Task: estimate the r²SCAN on r²SCAN+rVV10 geometries result for an M-phase (P21/c) Hf0.5Zr0.5O2 (001) film with 6 layers of metal ions and vacuum on both sides (Hf and Zr in alternate planes, 2×1 cell, bare, doped with 1 N for O and 1 F for O per 53 Å² cell, dopants in the second cation layer at the face with the lower vacuum level before doping) (remark: not checked against measurements).
Answer: solution energy of N taking up HF and NH3 and giving off H2O 1.838 eV per N and change with doping in E_vac(high) − E_vac(low), with high and low denoting the faces as ranked before doping 0.39 eV